When K6AgO2Cl [P4/mmm] is calculated with PBEsol, harmonic, the lowest Γ-point optical phonon frequency (PBEsol, negative if imaginary) is -10 cm^-1, the GGA-PBEsol frequency of the top Gamma-point phonon excluding the LO shift is 311 cm^-1, the lowest cell-doubling zone-boundary phonon frequency from PBEsol (imaginary frequencies given as negative) is -40 cm^-1, the PBEsol frequency of the most unstable phonon mode (negative, or 0 if no mode is unstable) is -40 cm^-1 and the ω_max (PBEsol phonons) is 315 cm^-1. We ran PBEsol, harmonic on BaSc2S4 [Cmcm] and found that its lowest Γ-point optical phonon frequency (PBEsol, negative if imaginary) is 64 cm^-1, its GGA-PBEsol frequency of the top Gamma-point phonon excluding the LO shift is 368 cm^-1, its lowest cell-doubling zone-boundary phonon frequency from PBEsol (imaginary frequencies given as negative) is 38 cm^-1, its PBEsol frequency of the most unstable phonon mode (negative, or 0 if no mode is unstable) is 0 cm^-1, its ω_max (PBEsol phonons) is 398 cm^-1 and its PBEsol mean phonon frequency ⟨ω⟩ is 198 cm^-1. When GdAg4In [F-43m] is calculated with PBEsol, harmonic, the lowest Γ-point optical phonon frequency (PBEsol, negative if imaginary) is 36 cm^-1, the GGA-PBEsol frequency of the top Gamma-point phonon excluding the LO shift is 249 cm^-1, the lowest cell-doubling zone-boundary phonon frequency from PBEsol (imaginary frequencies given as negative) is 35 cm^-1, the PBEsol frequency of the most unstable phonon mode (negative, or 0 if no mode is unstable) is 0 cm^-1, the ω_max (PBEsol phonons) is 249 cm^-1 and the PBEsol mean phonon frequency ⟨ω⟩ is 105 cm^-1. When cubic ZIS is calculated with PBEsol, harmonic, the lowest Γ-point optical phonon frequency (PBEsol, negative if imaginary) is 47 cm^-1, the GGA-PBEsol frequency of the top Gamma-point phonon excluding the LO shift is 349 cm^-1, the lowest cell-doubling zone-boundary phonon frequency from PBEsol (imaginary frequencies given as negative) is 45 cm^-1, the PBEsol frequency of the most unstable phonon mode (negative, or 0 if no mode is unstable) is 0 cm^-1, the ω_max (PBEsol phonons) is 349 cm^-1 and the PBEsol mean phonon frequency ⟨ω⟩ is 192 cm^-1. When ordered Rb0.5K0.5Br [Fm-3m] is calculated with PBEsol, harmonic, the lowest Γ-point optical phonon frequency (PBEsol, negative if imaginary) is 80 cm^-1, the GGA-PBEsol frequency of the top Gamma-point phonon excluding the LO shift is 88 cm^-1, the lowest cell-doubling zone-boundary phonon frequency from PBEsol (imaginary frequencies given as negative) is 45 cm^-1, the PBEsol frequency of the most unstable phonon mode (negative, or 0 if no mode is unstable) is 0 cm^-1, the ω_max (PBEsol phonons) is 136 cm^-1 and the PBEsol mean phonon frequency ⟨ω⟩ is 75 cm^-1. We ran PBEsol, harmonic on NaGaH3 [C2/m] and found that its lowest Γ-point optical phonon frequency (PBEsol, negative if imaginary) is 39 cm^-1, its GGA-PBEsol frequency of the top Gamma-point phonon excluding the LO shift is 1756 cm^-1, its lowest cell-doubling zone-boundary phonon frequency from PBEsol (imaginary frequencies given as negative) is 44 cm^-1, its PBEsol frequency of the most unstable phonon mode (negative, or 0 if no mode is unstable) is 0 cm^-1, its ω_max (PBEsol phonons) is 1774 cm^-1 and its PBEsol mean phonon frequency ⟨ω⟩ is 636 cm^-1. We ran PBEsol, harmonic on SrAgAs [P63/mmc] (element: Sr) and found that its lowest Γ-point optical phonon frequency (PBEsol, negative if imaginary) is 51 cm^-1, its GGA-PBEsol frequency of the top Gamma-point phonon excluding the LO shift is 184 cm^-1, its lowest cell-doubling zone-boundary phonon frequency from PBEsol (imaginary frequencies given as negative) is 42 cm^-1, its PBEsol frequency of the most unstable phonon mode (negative, or 0 if no mode is unstable) is 0 cm^-1, its ω_max (PBEsol phonons) is 211 cm^-1 and its PBEsol mean phonon frequency ⟨ω⟩ is 113 cm^-1. We ran PBEsol, harmonic on Be2NH [R-3m] and found that its lowest Γ-point optical phonon frequency (PBEsol, negative if imaginary) is 511 cm^-1, its GGA-PBEsol frequency of the top Gamma-point phonon excluding the LO shift is 2090 cm^-1, its lowest cell-doubling zone-boundary phonon frequency from PBEsol (imaginary frequencies given as negative) is 140 cm^-1, its PBEsol frequency of the most unstable phonon mode (negative, or 0 if no mode is unstable) is 0 cm^-1, its ω_max (PBEsol phonons) is 2300 cm^-1 and its PBEsol mean phonon frequency ⟨ω⟩ is 722 cm^-1. We ran PBEsol, harmonic on lithium indium chloride [Fmmm] and found that its lowest Γ-point optical phonon frequency (PBEsol, negative if imaginary) is 47 cm^-1, its GGA-PBEsol frequency of the top Gamma-point phonon excluding the LO shift is 358 cm^-1, its lowest cell-doubling zone-boundary phonon frequency from PBEsol (imaginary frequencies given as negative) is 20 cm^-1, its PBEsol frequency of the most unstable phonon mode (negative, or 0 if no mode is unstable) is 0 cm^-1, its ω_max (PBEsol phonons) is 379 cm^-1 and its PBEsol mean phonon frequency ⟨ω⟩ is 180 cm^-1. We ran PBEsol, harmonic on magnesium pyrosulfate [C2] and found that its lowest Γ-point optical phonon frequency (PBEsol, negative if imaginary) is 96 cm^-1, its GGA-PBEsol frequency of the top Gamma-point phonon excluding the LO shift is 1300 cm^-1, its lowest cell-doubling zone-boundary phonon frequency from PBEsol (imaginary frequencies given as negative) is 29 cm^-1, its PBEsol frequency of the most unstable phonon mode (negative, or 0 if no mode is unstable) is 0 cm^-1, its ω_max (PBEsol phonons) is 1371 cm^-1 and its PBEsol mean phonon frequency ⟨ω⟩ is 521 cm^-1. We ran PBEsol, harmonic on ordered Na0.2Li0.8F [I4/m] and found that its lowest Γ-point optical phonon frequency (PBEsol, negative if imaginary) is 108 cm^-1, its GGA-PBEsol frequency of the top Gamma-point phonon excluding the LO shift is 483 cm^-1, its lowest cell-doubling zone-boundary phonon frequency from PBEsol (imaginary frequencies given as negative) is 117 cm^-1, its PBEsol frequency of the most unstable phonon mode (negative, or 0 if no mode is unstable) is 0 cm^-1, its ω_max (PBEsol phonons) is 603 cm^-1 and its PBEsol mean phonon frequency ⟨ω⟩ is 283 cm^-1. We ran PBEsol, harmonic on Ca2TiGeO6 [I4/m] and found that its lowest Γ-point optical phonon frequency (PBEsol, negative if imaginary) is -102 cm^-1, its GGA-PBEsol frequency of the top Gamma-point phonon excluding the LO shift is 821 cm^-1, its lowest cell-doubling zone-boundary phonon frequency from PBEsol (imaginary frequencies given as negative) is -91 cm^-1, its PBEsol frequency of the most unstable phonon mode (negative, or 0 if no mode is unstable) is -102 cm^-1 and its ω_max (PBEsol phonons) is 821 cm^-1.